First-principles data

Formula, Space group, Functional, Result
Co₆PtY₁₂, Im3̄, r2SCAN, site moments (Y) 0.14 μB; site moments (Co) -0.92 μB; site moments (Pt) 0.05 μB
NiO₉P₃, P1̄, HSE06, sizes of the largest moments within atomic spheres (Ni) 1.79 μB; sizes of the largest moments within atomic spheres (O) 0.46 μB